Calculated properties

Q: What does HSE06 on r²SCAN+rVV10 geometries give for (Mg, Zr)-codoped GaN in the rocksalt structure (25% and 25% of cation sites, respectively) (stress-free, one quasi-random Ga24Mg12Zr12N48 cell) (remark: the same calculation in r2SCAN+rVV10 missed its lab check)?
A: The E − Ewz is 246.8 meV per formula unit.